Computed values

Compound, Symmetry, Case, Theory, Result
Co3Pt2Ni3, R-3m, -, MACE-MPA-0 (machine-learned potential), softest optical mode frequency at q = 0 (negative if unstable) 36.83 1/cm
SrLa2TiO6, R-3, on the lattice of SrLa2SnO6, r²SCAN, Debye temperature from elastic constants 394.4 K
Nb6InSn, Pm-3, -, HSE, calculated VBM–CBM gap 0.00 eV
Cd3Mg3S2Se4, P3m1, -, SevenNet-0 (machine-learned potential), polycrystalline shear modulus in the Voigt-Reuss-Hill approximation 15.99 GPa; Hill Young's modulus EH 43.04 GPa; stiffness matrix element C11 70.16 GPa; stiffness matrix element C12 38.52 GPa; stiffness matrix element C13 32.05 GPa; stiffness matrix element C33 72.72 GPa
LaYRh2In4, C2/m, at 4.5 GPa, HSE, calculated VBM–CBM gap 0.00 eV
Ba3Zn2Pb2Ge2, Cm, -, GGA-PBEsol, incompressibility 40 GPa
C3H3IN2O3, P21/m, -, SCAN+rVV10, volume per atom 12.3 Å3/atom
NbTa7, P4/mmm, -, MACE-MPA-0 (machine-learned potential), incompressibility 196 GPa